Computed values

According to GGA-PBE, MoCr in Pm-3m, No. 221 has a volume of 13.7 Å³ per atom.
According to r²SCAN+rVV10, Mg₂GeTeBr₄ in P-3m1, No. 164 has a formation energy of -1.29 eV per atom.
As measured, CrCl2 (Pnnm) has a density of 2.88 g/cm³ (298 K). At the r²SCAN+U+rVV10 level, CrCl₂ in Immm, No. 71 shows a density of 2.80 g/cm³ and an energy above competing phases of 61 meV/atom.
At the r2SCAN meta-GGA level, Tm₂TeS₂ in Immm, No. 71 shows a density of 7.32 g/cm³ and a states at Fermi level of 0.109 per eV per atom.
At the r2SCAN meta-GGA level, Ti₄VS₅ in P-6m2, No. 187 (ISPIN = 1) shows a calculated band gap of 0.00 eV.
Measurements on Ni2NbSn (Fm-3m) find a density of 9.34 g/cm³ (AlCu2Mn type, powder, X-ray density). According to r2SCAN meta-GGA, Heusler Ni₂NbSn has a density of 9.40 g/cm³, a cohesive energy of 4.95 eV/atom and a states at Fermi level of 0.51 per eV per atom.
According to r²SCAN+rVV10, Sr₂Cu₃O₄Br₂ in I4/mmm, No. 139 has a density of 4.96 g/cm³ and a cohesive energy of 4.47 eV/atom.
According to r2SCAN meta-GGA, LaAlH6 in R-3m has a formation energy of -0.43 eV per atom.
According to PET-OMat, quasi-harmonic to first order (on a structure that the potential relaxed and DFT didn't), KLaCo₄P₄ in P4/mmm, No. 123 has a mean linear thermal expansion at 300 K by a learned potential of 12.3 10⁻⁶/K, a mean linear thermal expansion from 300 to 1000 K by a learned potential of 13.2 10⁻⁶/K, a mean Grüneisen parameter at 300 K by a learned potential of 1.00, a thermal expansion along a at 300 K by a learned potential of 12.2 10⁻⁶/K, a thermal expansion along b at 300 K by a learned potential of 12.2 10⁻⁶/K and a thermal expansion along c at 300 K by a learned potential of 12.4 10⁻⁶/K.
At the r2SCAN meta-GGA level, LuOCl in P4/nmm, No. 129 shows a volume of 16.2 Å³ per atom.
At the r2SCAN meta-GGA level, Ba2RuO5 in P4/mmm shows a density of 5.69 g/cm³, an energy above competing phases of 72 meV/atom, a cohesive energy of 5.17 eV/atom and a states at Fermi level of 0.12 per eV per atom.
At the GGA-PBE level, Co2Pt2Zn in Immm shows a formation energy of -0.20 eV per atom.